Simulation summary

Hf2Zr3In in Pmc21 by r2SCAN => average volume of hafnium atoms by Bader partitioning 24.4 Å^3, average volume of zirconium atoms by Bader partitioning 20.3 Å^3, average volume of indium atoms by Bader partitioning 26.7 Å^3
Mg6NiPt5 in Cmmm by r2SCAN => nickel 3d density of states at the Fermi energy per eV per nickel atom 0.31, platinum 5d density of states at the Fermi energy per eV per platinum atom 0.10
ScCoC2 in P4/nmm by r2SCAN => scandium 3d density of states at the Fermi energy per eV per scandium atom 0.10, cobalt 3d density of states at the Fermi energy per eV per cobalt atom 0.24, carbon 2p density of states at the Fermi energy per eV per carbon atom 0.049
Ba3Fe2GaO9 in P-3m1 by r²SCAN+U (remark: metallic, and in good metals electrons carry most of the heat) => K/G 1.68, compressional wave velocity 6.24 km s⁻¹, transverse acoustic velocity 3.60 km s⁻¹, average sound velocity 3.99 km s⁻¹, Debye characteristic temperature 513 K, minimal lattice thermal conductivity (k_min) 1.4 W m-1 K-1
BaCuAs in I41md by r²SCAN+rVV10 => density of states effective mass for electrons 0.12 m_0, Nc at 300 K 1e+18 cm⁻³, ΔE to next CB 1.24 eV, effective mass of a hole (m*h) 0.43 m_0, effective hole mass for density of states calculations 2.3 m_0, effective density of states in the valence band at 300 K 8.8e+19 cm⁻³
CaRh6As4 in P-6m2 by r2SCAN => unscreened free-carrier plasma energy ħω_p 2.97 eV, first (lowest) plasmon energy 21.51 eV, solar energy absorption of an opaque layer 48 %, fraction of daylight transmitted by a 10-nm-thick film 21 %, width of the photon-energy range with hyperbolic dispersion 0.00 eV, average imaginary part of the interband relative permittivity (800–2500 nm) 26
Mg3Cr2O8 in C2221 by r²SCAN+U => linear pressure coefficient of Eg -1.4 meV/GPa, computed bandgap volume deformation potential αV 0.17 eV, computed change in the smallest direct energy gap per unit volumetric strain 0.03 eV, volume scaling exponent of the magnetic moment 0.39, bulk modulus −V(∂P/∂V) 120 GPa
ScHfCo4 in F-43m by r2SCAN => magnetic ordering (Curie) temperature 633 K, mean-field ordering temperature 980 K, paramagnetic Curie temperature θp 980 K, magnon band width 683 meV
NaCeAuSe3 in P21/m by r²SCAN+rVV10 => electronic density of states N(EF) with SO coupling 0.61 per eV per atom
CaYNiO4 in I4mm by r²SCAN+U => position of the reflectivity dip 530 nm, reflectivity at the bottom of the spectral dip 8 %
Na2NiVS4 in P-1 by r2SCAN => magnetic moment 0.0 Bohr magnetons per atom
Sc2Cr2Si2C in C2/m by r2SCAN => magnetic moment 0.0 Bohr magnetons per atom